formula	case	method	entropy at 298 K and 1 bar relative to the separated reactants [J/(mol K)]	total Hirshfeld charge on the first reactant's atoms [e]
reactant complex of the gas-phase oxidative addition RhCp(CO) + H2S → RhHCp(SH)(CO)	total electron spin 0	ωB97X-D3(BJ)	-156.1	-0.16